Calculated properties

Crystal; Space group; System; Functional; Remark; Result
monoclinic Pt5Ni3Ge2Si6; Pm; -1.2% uniaxial strain along [100]; DFT (PBE); -; "density of states within about 0.4 eV of the Fermi energy 0.284 states/eV per atom; E(ε) − E(0) 1.056 meV per atom; uniaxial stress (tension positive) -1.944 GPa"
hexagonal Mo3NbS8; P-6m2; -; PBEsol+D3(BJ)-ATM; -; density of states within about 0.4 eV of the Fermi energy 0.189 states/eV per atom
MnCoS; P-43m; -; DFT (PBE); -; "density of states within about 0.4 eV of the Fermi energy 0.771 states/eV per atom; spin polarization near the Fermi level 35.25 %; maximum spin magnetic moment on a single atom 3.341 μB"
Sn4S3Se3Te2; P3m1; on the lattice of Mo4S3Se3Te2; PBE+D3(BJ); -; density of states within about 0.4 eV of the Fermi energy 0.455 states/eV per atom
hexagonal Ni4AlAs3; P-6m2; -; DFT (PBE); -; density of states within about 0.4 eV of the Fermi energy 0.520 states/eV per atom
orthorhombic VW2TaO8; Cmm2; -; r2SCAN meta-GGA; -; density of states within about 0.4 eV of the Fermi energy 0.363 states/eV per atom
trigonal BiSbS2; P3m1; -; PBE+D3; -; density of states within about 0.4 eV of the Fermi energy 0.116 states/eV per atom
orthorhombic HfTaNbZrO8; Cmm2; +3% uniaxial strain along [100]; DFT (PBE); doubtful; density of states within about 0.4 eV of the Fermi energy 0.498 states/eV per atom
hexagonal Mg2Ni; -; +2.4% biaxial strain in the (10-10) plane, other dimensions held; r2SCAN meta-GGA; -; density of states within about 0.4 eV of the Fermi energy 0.510 states/eV per atom
cubic MgMn2Se4; Fd-3m; spins alternating (001) planes; DFT-LDA; -; "density of states within about 0.4 eV of the Fermi energy 0.760 states/eV per atom; maximum spin magnetic moment on a single atom 2.598 μB; E − E_FM (FM-initialized reference) -25.31 meV per Mn atom"
trigonal In4Al2N5P; P3m1; on the lattice of Ga4Al2N5P; DFT-LDA; -; density of states within about 0.4 eV of the Fermi energy 0.039 states/eV per atom
cubic Ba4Bi3; I-43d; -1.5% biaxial strain in the (111) plane; DFT (PBEsol); doubtful; density of states within about 0.4 eV of the Fermi energy 0.609 states/eV per atom
orthorhombic TiNbCo4; Pmma; +0.8% biaxial strain in the (010) plane; DFT (PBE); -; "density of states within about 0.4 eV of the Fermi energy 1.471 states/eV per atom; spin polarization near the Fermi level -8.31 %; maximum spin magnetic moment on a single atom 0.314 μB"
tetragonal TiCo2Ta; P4/mmm; +3.6% shear strain between [001] and [110]; DFT-LDA; -; "density of states within about 0.4 eV of the Fermi energy 1.383 states/eV per atom; maximum spin magnetic moment on a single atom 0.334 μB"
hexagonal Cu7Al2Ga2; P-6m2; +1% uniaxial strain along [1-100]; DFT (PBE); -; "density of states within about 0.4 eV of the Fermi energy 0.225 states/eV per atom; E(ε) − E(0) 0.671 meV per atom; uniaxial stress (tension positive) 1.548 GPa"
trigonal Co4Cu3Al7; P3m1; +1.6% uniaxial strain along [11-20]; DFT (PBE); -; "density of states within about 0.4 eV of the Fermi energy 0.635 states/eV per atom; spin polarization near the Fermi level -31.48 %; maximum spin magnetic moment on a single atom 1.182 μB; E(ε) − E(0) 1.356 meV per atom; uniaxial stress (tension positive) 2.009 GPa"